Calculated properties

clean Rh(111), surface Rh atom (bonded to 9 Rh, and to Cl of the adsorbate; level with the adsorbate-free surface's top heavy atom; one of 4 alike) beside intact adsorbed WCl5, 1.01 nm⁻² coverage by r2SCAN+rVV10 (remark: includes a rearrangement of the slab; may be in another magnetic state; at best metastable, as a reacted form is lower) => smallest bonded Rh–Rh distance 2.64 Å, upper end of the Rh–Rh bond-length range 2.72 Å, substrate–adsorbate bond distance d(Rh–Cl) 2.60 Å